formula  symmetry  system  measured  method  remark  formation energy from the elements [eV/atom]
Pt3Cu5  Cmmm  -  -  hybrid DFT (HSE06)  doubtful: it includes the strain energy of another functional's geometry  -0.17
ZnCN2  R-3m  -  -  DFT (LDA)  doubtful: it includes the strain energy of another functional's geometry  -0.31
NpAu2Sn2  I4/mmm  -  -  DFT (r2SCAN)  not the ground state  -0.33
TiVMoN3  P3m1  -  -  MACE-MPA-0 (machine-learned potential)  -  -0.99
TiCoCuNi  F-43m  -  -  revTPSS  -  -0.08
CsBH2F2  P1  -  -  DFT (PBEsol)  -  -1.68
Mg2Zn2S2TeSe  Pm  -  -  SCAN  doubtful: it includes the strain energy of another functional's geometry  -1.07
Zn5Te2SSe2  P1  P1 order with 61% unlike pairs  -  hybrid DFT (HSE06)  -  -0.77
MgSc3O  Cmmm  -  -  revTPSS  doubtful: it includes the strain energy of another functional's geometry  -1.25
AlNi2Cu5  C2/m  -  -  MACE-MPA-0 (machine-learned potential)  -  -0.14
PtIrCu2Al6  P3m1  -  -  MACE-MPA-0 (machine-learned potential)  -  -0.59
Hf2MnPt9  I4/mmm  -  -  DFT (PBEsol)  not the ground state  -0.83
HfVSn2S8  P3m1  spins ferromagnetic  -  rVV10  -  -0.87
CuPo  F-43m  -  -  PET-MAD-S 1.6 (machine-learned potential)  -  0.14
Ba2Lu2Se5  Ima2  -  -  SevenNet-0 (machine-learned potential)  -  -1.92
tetragonal SrZrO3  I4/mcm  -  SrZrO3 (Pnma): formation enthalpy = -1767.3 kJ/mol, or -3.6634 eV/atom (298 K)  DFT (PBEsol)  -  -3.38
UCuP2  I4/mmm  -  -  PET-OMat-S (machine-learned potential)  -  -0.67
Ta2CSeTe  P3m1  -  -  r2SCAN+rVV10  -  -0.74
CaLaIrCo  Amm2  -  -  DFT (PBEsol)  -  -0.23
InAl5P3Sb3  P3m1  -  -  r2SCAN-L  -  -0.36
Al2Ga2N2PAs  Amm2  Amm2 order with 50% unlike pairs  -  DFT (r2SCAN)  -  -0.55
NbNiGe  P4/nmm  -  -  RPA@r2SCAN  -  -0.48
BaYBS4  C2/m  -  -  hybrid DFT (HSE06)  -  -1.68
Mn2Ru4SiGe  P4/mmm  -  -  SevenNet-0 (machine-learned potential)  -  -0.39
Zr4InCdC2  P-6m2  -  -  DFT (PBEsol)  -  -0.69
BaIrPtO6  P312  -  -  hybrid DFT (HSE06)  -  -1.14
BiInOS2  P4/nmm  -  -  BEEF-vdW  -  -0.82
TaWNbC3  P3m1  -  -  MACE-MPA-0 (machine-learned potential)  -  -0.33
BaAg2P2  I4/mmm  -  -  DFT (r2SCAN)  -  -0.53
MoRuCoSi3  Pmm2  -  -  vdW-DF-cx  doubtful: it includes the strain energy of another functional's geometry  -0.30
BeHg3Se2Te2  Cmm2  -  -  BEEF-vdW  -  -0.14
Pt2B  Pnnm  -  -  DFT (r2SCAN)  -  -0.28